DFT results

Task: estimate the optB88-vdW result for tetraberyllium boride [P4/nmm].
Answer: elastic constant C33 304 GPa, elastic constant C44 171 GPa and elastic constant C66 106 GPa

Task: estimate the r2SCAN meta-GGA result for MgCu2-type Al$_{2}$Ca.
Answer: elastic constant C33 125 GPa, elastic constant C44 45.2 GPa and elastic constant C66 45.2 GPa

In the lab, Hf (P63/mmc) shows a C33 of 196.9 GPa (single crystal, 298 K), a C44 of 55.7 GPa (hcp, 298 K) and a C66 of 52 GPa (hcp, single crystal, 298 K, contains 4.1 mass% Zr).
Task: estimate the r2SCAN meta-GGA result for hcp hafnium [P6$_{3}$/mmc].
Answer: elastic constant C33 204 GPa, elastic constant C44 61.0 GPa and elastic constant C66 60.0 GPa

Q: What does LAK give for Th3P4-type hafnium(IV) nitride?
A: The elastic constant C33 is 398 GPa, the elastic constant C44 is 97.3 GPa and the elastic constant C66 is 97.3 GPa.